MS-B86bl run on In3Al2NP4 [Cm] finished: calculated E_gap (HOMO-LUMO) = 0.000 eV
LDA run on Ga3Al2P3Sb2 [Cm], neutral missing P atom (site 1 of 2), 30-atom simulation cell finished: calculated E_gap (HOMO-LUMO) = 0.000 eV
PBEsol run on wurtzite CdS [P63mc], Ir substituting for Cd, 1 in 18 finished: calculated E_gap (HOMO-LUMO) = 0.082 eV
DD-r2SCANH run on ZnSiO3 [Ibam], As incorporated on the Zn sublattice, on 1 of 8 sublattice sites finished: calculated E_gap (HOMO-LUMO) = 4.484 eV, net magnetic moment of the simulation cell (spin only) = 1 μ_B, largest atomic spin magnetic moment = 0.319 μ_B
r2SCAN+rVV10 run on wakefieldite (YVO4), Ir incorporated on the vanadium sublattice, on 1 of 6 sublattice sites finished: calculated E_gap (HOMO-LUMO) = 0.818 eV
vdW-DF3-opt1 run on zirconium indium sulfide (ZrIn7S8) [Cm], distant dopant pair finished: calculated E_gap (HOMO-LUMO) = 0.000 eV
HSE06 run on lanthanum silver antimonide (LaAg3Sb2) [P-3m1], neutral Sb-on-Ag antisite defect (6-fold site), 36-atom simulation cell finished: calculated E_gap (HOMO-LUMO) = 0.000 eV
PBEsol run on Pb4SSe3 [P4/mmm] finished: calculated E_gap (HOMO-LUMO) = 0.125 eV
HSE06 run on Ga7PAs2Sb4 [Imm2], neutral Sb vacancy (site 1 of 4), 28-atom cell finished: calculated E_gap (HOMO-LUMO) = 0.000 eV
LDA run on galena (PbS) [Fm-3m] finished: calculated E_gap (HOMO-LUMO) = 0.079 eV
PBEsol run on strontium copper zinc antimonide (Sr2CuZn2Sb3) [P63/mmc], neutral Cu-on-Zn antisite defect, 48-atom simulation cell finished: calculated E_gap (HOMO-LUMO) = 0.000 eV
PBEsol run on Rb5CoTeO2 [P4/mmm] finished: calculated E_gap (HOMO-LUMO) = 0.490 eV
rVV10 run on hexagonal ZnIn2S4 [P-3m1] finished: calculated E_gap (HOMO-LUMO) = 0.048 eV
LDA run on CsCl-type BeTi, Zr incorporated on the Ti sublattice, on 1 of 32 sublattice sites finished: calculated E_gap (HOMO-LUMO) = 0.000 eV
PBEsol run on SrTe2 [I4/mcm], neutral Li interstitial, 48-atom cell finished: calculated E_gap (HOMO-LUMO) = 0.000 eV
LDA run on tungsten manganese silicide (WMn2Si) [P4/mmm], Ga incorporated on the Si sublattice, on 1 of 8 sublattice sites finished: calculated E_gap (HOMO-LUMO) = 0.000 eV
M11 run on In4NPAs2 [Pmm2], neutral P-on-As antisite, 32-atom cell (remark: doubtful: the run may have ended in a false, metastable or unconverged electronic or spin state) finished: calculated E_gap (HOMO-LUMO) = 0.000 eV
PBEsol run on intermetallic BaAl [R-3m], Tl incorporated on the Al sublattice, on 1 of 14 sublattice sites finished: calculated E_gap (HOMO-LUMO) = 0.000 eV
WC run on SnSiGe2 [P1], Sb incorporated on the Ge sublattice (site 8 of 8), on 1 of 16 sublattice sites finished: calculated E_gap (HOMO-LUMO) = 0.000 eV
r2SCAN run on TiSSe, As incorporated on the S sublattice in a sheet, on 1 of 12 sublattice sites finished: calculated E_gap (HOMO-LUMO) = 0.000 eV
HSE12s run on GaAl4As2Sb3 [R3m], Zn incorporated on the Ga sublattice, Zn doping level: 25% finished: calculated E_gap (HOMO-LUMO) = 0.000 eV
r2SCAN+D3(BJ) run on laitakarite (Bi4Se3) [R-3m], Ag incorporated on the Bi sublattice (3-fold site), on 1 of 16 sublattice sites finished: calculated E_gap (HOMO-LUMO) = 0.000 eV
LDA run on ZrGeSiN4 [I212121], Bi incorporated on the Ge sublattice, on 1 of 4 sublattice sites finished: calculated E_gap (HOMO-LUMO) = 0.000 eV
vdW-DF-cx run on SnGeSi8 [P1], neutral Si vacancy (site 2 of 8), 30-atom cell finished: calculated E_gap (HOMO-LUMO) = 0.000 eV